DFT-r2SCAN run on Cs4K2CuSi2O8 in P4_2/mnm, at 300 K finished: 50% thermal conductivity accumulation frequency = 36 cm-1, 90% thermal conductivity accumulation frequency = 205 cm-1